monoclinic CaLa₂Se₄ (P2/m) / r2SCAN + spin-orbit coupling / SOC-induced valence-band spin splitting 0.00 meV / spin-splitting parameter α of the valence band 0.00 eV Å / spin-orbit-induced spin splitting in the conduction band 0.00 meV / spin-splitting coefficient αCB 0.00 eV Å
Ba5Bi2OS (P4/mmm) / r2SCAN+rVV10 / stiffness matrix element C11 71.2 GPa / stiffness matrix element C12 19.7 GPa / stiffness matrix element C13 20.5 GPa / stiffness matrix element C33 72.5 GPa / stiffness matrix element C44 18.6 GPa / stiffness matrix element C66 23.5 GPa
Pr5Si3N9 (Cmce) / r2SCAN shifted to the HSE06 gap / long-wavelength refractive index 2.54 / electronic dielectric constant 6.44 / n at 589 nm 2.68 / optical birefringence (λ → ∞) 0.081 / birefringence (λ = 589 nm) 0.109 / absorption threshold for vertical transitions at α = 1 μm⁻¹ 3.01 eV
monoclinic TbO(OH) / r2SCAN / stiffness matrix element C46 11.1 GPa
monoclinic Ra₄RhI₄ (C2/m) / r2SCAN+rVV10 / mean Ra Bader volume 35.7 Å³ / mean Rh Bader volume 45.0 Å³ / mean I Bader volume 56.7 Å³
monoclinic CaPt₂Si₃ (C2/m) / r2SCAN / V/N 16.8 A^3/atom
tetragonal Cu₃PS₄ (I-42m) / r2SCAN + spin-orbit coupling / r²SCAN bandgap including SOC 1.23 eV
orthorhombic Y₂ScRhPd₂Sn₃ (Amm2) / r2SCAN / number of 4d electrons per yttrium atom in filled states 2.1 / DOS-weighted average of E − EF over occupied Y 4d states -2.51 eV / number of 3d electrons per scandium atom in filled states 1.7 / DOS-weighted average of E − EF over occupied Sc 3d states -2.05 eV / number of 4d electrons per rhodium atom in filled states 8.4 / DOS-weighted average of E − EF over occupied Rh 4d states -2.67 eV
cubic MgCuAgAu (F-43m) / r2SCAN / interband ε2 at 0.5 eV 70 / interband ε2 at 0.75 eV 42 / interband ε2 at 1 eV 13 / interband ε2 at 1.25 eV 5.8 / interband ε2 at 1.5 eV 3.1 / interband ε2 at 2 eV 1.2
monoclinic YMg₁₁Au (C2/m) / r2SCAN / closest Mg–Au contact distance 2.83 Å / smallest magnesium–magnesium separation d_min 2.86 Å / closest Y–Mg contact distance 3.52 Å
orthorhombic PdGaSn (Pnma) / r2SCAN / unscreened Drude plasma energy 5.17 eV / smallest eigenvalue of the unscreened plasma frequency tensor 4.78 eV / lowest plasmon excitation energy 13.79 eV / LSPR quality factor −ε′/ε″ (λ = 633 nm) 0.30 / total solar absorptance of an opaque surface 35 % / luminous transmittance T_lum for a 10 nm thin film 18 %
rhombohedral IrBi₄ (R-3m) / r2SCAN+rVV10 / real dielectric function ε1(633 nm) 12 / imaginary part of the dielectric constant at a wavelength of 633 nm 21
triclinic C₁₅H₁₁BrN₂O (P-1) / r2SCAN+rVV10 / electron effective mass along a direction 19° from [1−1−1] 2.2 m_0 / conduction-band effective mass at 15° to the b direction 5.8 m_0 / conduction-band effective mass at 28° from the a axis 8.8 m_0
monoclinic LaSiF₇ (P2₁/m) / r2SCAN / electron density-of-states effective mass 36 m_0 / electron effective density of states (Nc) at 300 K 5.4e+21 per cm³ / energy offset of the second conduction band from the first 0.00 eV / hole mass 4.2 m_0 / hole density-of-states effective mass 12 m_0 / 300 K effective density of valence-band states NV 1.1e+21 per cm³
tetragonal AgMnInCl₆ (P4₂nm) / r2SCAN+U / Weiss constant θ -12 K
tetragonal CeNpS₄ (P4/mmm) / HSE06 / calculated minimum direct band gap 1.68 eV